First-principles data

With DD-RSH-CAM, we obtain for a nickel-on-silicon substitution in zinc blende SiC (remark: this method missed its lab check) an upper limit of the stable charge-state range of 1 e and a minimum stable charge state of -2 e.
With HSE06, we obtain for an arsenic-on-sulfur substitution in tungstenite (WS2) (space group No. 194) (remark: not checked against measurements) an upper limit of the stable charge-state range of 0.00 e and a minimum stable charge state of -1 e.
With HSE06, we obtain for phosphorus in an interstitial position in α-Ga2O3 (remark: a lower state may be missing; this method missed its lab check) an upper limit of the stable charge-state range of 5 e and a minimum stable charge state of 0.00 e.
With DD-RSH-CAM, we obtain for Si on Zr's site in HfZrO4 (space group P-1) (an ordered alloy) (remark: the carriers may be the host's own; a charge may not be stable) an upper limit of the stable charge-state range of 4 e.